Computed values

GGA-PBEsol predicts that the (010) facet of hafnium tin oxide (HfSnO4) in Cmmm (6.8 Å thick film) has an ionisation energy of 7.59 eV.

vdW-DF-C09 gives the (0001) facet of Mn3Sn intermetallic in P63/mmc (8.5 Å thick film) a density of states within about 0.2 eV of the Fermi energy of 1.211 states/eV per atom, an electron spin polarization in an energy window around E_F of -0.06 % and a maximum atom-resolved spin moment of 2.795 μB.

PBE+D3(BJ) gives a sheet of Pt3SSe5 in Cm (1 layer) a cleavage energy of 0.62 J m⁻².

PW91 gives the (100) surface of Pb2SSe in P4/nmm (8.6 Å film) an ionisation energy of 4.53 eV.

GGA-PBEsol predicts that the (11-20) facet of thallium yttrium sulfide (TlYS2) in R-3m (5.9 Å thick film) has a computed band gap of 0.84 eV.

MACE-MPA-0 (machine-learned potential) gives Pd16SbPI2 in I-4 a K_0 of 110 GPa.

GGA-PBE predicts that diamond-cubic germanium in Fd-3m has a speed of sound (longitudinal, polycrystalline) of 4.791 km s⁻¹, a polycrystalline shear wave velocity of 2.910 km s⁻¹ and a Debye temperature from elastic constants of 332.3 K. When it is measured, the longitudinal speed of sound is 5.41 km/s, the transverse speed of sound is 3.1 km/s (293 K) and the Debye temperature is 370 K (diamond).

vdW-DF predicts that NbWS3Se in P3m1 has a K_0 of 42 GPa.

GGA-PBE predicts that In2Ga2PAs3 in C2 has a lattice constant a of 13.13 Å, a unit-cell parameter b of 5.920 Å, a unit cell dimension c of 5.917 Å, a calculated density of 5.044 g/cm3, a nearest-neighbor distance averaged over all atoms of 2.487 Å and a conventional unit cell angle β of 116.6 degrees.

BLYP gives a neutral Al interstitial in LiAlO2 in P41212 (32-atom cell, from the pure elements) (remark: doubtful: it includes the strain energy of another functional's geometry) an energy of formation of 5.40 eV.

GGA-PBE predicts that the (111) facet of L12 NbRu3 (4.5 Å thick film) has a γ_surf of 2.19 J m⁻².

GGA-PBE gives a neutral B vacancy (3-fold site) in B2NP in P3m1 (36-atom cell) an average outward movement of the atoms coordinating the defect site of 0.416 Å and a maximum change in position of a host atom of 0.510 Å.